We ran B2GP-PLYP-D3(BJ)//ωB97X-D3(BJ) on the gas-phase dissociation BH2(NEtMe) → BH2 + NEtMe (remark: not checked against measurements) and found that its dissociation energy at 0 K is 5.55 eV. When inward diffusion of N at the Ni/Si-terminated NiSi(111) surface (axes b < a < c, the most weakly bound atom of an adsorbed layer of 5.2 N atoms/nm² (4 per cell), with the others left on the surface, from its most stable site on the surface to that up to 2.15 Å deep) is calculated with r²SCAN+rVV10 + harmonic transition-state theory on rescaled rev-vdW-DF2 geometries and vibrations (remark: not checked against measurements; the layer reconstructs the surface, and other reconstructions may be lower), the lg(k/s⁻¹) at 200 °C is -11.2, the lg(k/s⁻¹) at 300 °C is -7.0 and the lg(k/s⁻¹) at 400 °C is -4.0. We ran harmonic transition-state theory on optB88-vdW//rev-vdW-DF2 on the reaction MoCp(NH)* + H* → Mo(NH)* + CpH* on Mo/N-terminated β-Mo2N(001) (remark: the same calculation in rev-vdW-DF2 missed its lab check on barriers; the program warned about an electronic state; the saddle is only one stage's, and another may be higher; the barrier may be too low, as DFT didn't follow the whole path; DFT didn't follow the whole path; the saddle is mainly another motion than the bond's breaking) and found that its log₁₀(k_−1/s⁻¹), reverse step, per site with θ = 1 for each reacting adsorbate, T = 300 °C is 3.1. We ran PBEsol ΔSCF on HSE06 geometries on an O atom (bonded to 2 Si at 1.64 to 1.65 Å and 1 Hf at 2.48 Å; 1.7 Å from the defect's centre; 0.7 Å into the amorphous SiO2 from the interface) at an O vacancy (charge +2; 0.2 Å into the monoclinic HfO2 from the interface) in a stack of monoclinic-phase (001) HfO₂ on top of a-SiO₂ (remark: atoms' shifts narrowly missed their lab check; one small model of the interface; includes a wider rearrangement of the stack; atoms move off their sites; the defect has rebonded away from its first site; not converged with the cell's size) and found that its O 1s chemical shift relative to the same atom in the absence of the defect is 1.86 eV, its initial-state O 1s binding energy shift relative to the same atom in the defect-free structure is 1.40 eV and its ΔEB^final(O 1s), screening term only, vs. the same atom without the defect is 0.46 eV. We ran RPBE//rev-vdW-DF2 on SiClI adsorbed on Si-terminated HfSi(210) (axes b < c < a) (remark: the same calculation in rev-vdW-DF2 missed its lab check) and found that its reaction energy of formation from gaseous HCl, SiH₄, HI and H₂ is -1.94 eV. When the dissociation of adsorbed CCHCHCHO into adsorbed CCHCHCO and H on Ru(10-11) is calculated with RPBE//rev-vdW-DF2 (remark: not checked against measurements), the energy of reaction with all species adsorbed separately is -0.37 eV. We ran optB88-vdW//rev-vdW-DF2 on cyclo[CH(SiI2)CHCHCHCH] adsorbed on Si-terminated TiSi(210) (axes b < c < a) (remark: the same calculation in rev-vdW-DF2 missed its lab check; some starts fell apart, so it may be short-lived) and found that its reaction energy of formation from gaseous HI, SiH₄, CH₄ and H₂ is 1.90 eV. When a recoiling Si atom in Si3N4 (β-Si3N4 structure, bonded to 4 N, 182-atom cell at 0 K, kicked along [0.23 0.03 -0.26 1], 60° from pointing at a bonded neighbour, on a line that passes 1.2 Å from the N atom 3.4 Å ahead, one trajectory after a recoil of 35.7 eV) is calculated with DFT (r2SCAN) (remark: not checked against measurements), the trajectory's peak potential energy above that of the defect-free crystal is 28.71 eV. When the etch reaction NiF2(s) + 2 Hacac(g) → Ni(acac)2(g) + 2 HF(g) of NiF₂(s) (P42/mnm) is calculated with HSE06-D3(BJ)//r²SCAN+rVV10 (remark: only r2SCAN+rVV10 has a lab check's verdict; another spin state is close in energy), the ΔE_overall per atom removed is 1.74 eV. We ran B3LYP-D4/C-PCM with no outer waters on aqueous C6H6O7²⁻ (singlet, closed by a hydrogen bond from an acidic OH to another of its oxygens, protonated at alcohol O and carboxyl O; ligand, in any protonation state: citrate) and found that its O–H bond length for the most positively charged H is 0.994 angstrom and its zero-point energy is 329.7 kJ/mol. We ran transition-state theory on rev-vdW-DF2//r²SCAN+rVV10 on H2 adsorbed on a full inhibitor layer of hexanethiol (bound by HexSH → C6H13* + S* + ½ H2; 2.6 per nm²) on clean molybdenum (110) surface (1.54 nm² periodic slab, gas held at 10 Pa) (remark: r2SCAN+rVV10 missed its lab check on layers' densities and losses) and found that its log10(equilibrium coverage) of the molecularly adsorbed species at 250 °C, as a fraction of sites and with reactions neglected is -7.1. We ran r²SCAN+rVV10 on an N atom (bonded to 2 C and Hf) of intact adsorbed Hf(NMe2)4 on adsorbate-free Rh(111) (adsorption density 1.01 nm⁻²) and found that its minimum bond distance r_min(N–C) is 1.44 angstrom, its longest N–C bond length is 1.45 angstrom, its bond distance R(N–Hf) is 2.08 angstrom and its z − z(top heavy atom of the adsorbate-free surface) is 4.6 angstrom.